{"formula": "gaseous SnH2Ph⁻", "case": "singlet, anion of: dihydrido(phenyl)tin", "xc": "ωB97X-D3(BJ)", "zero-point energy [eV]": 2.767}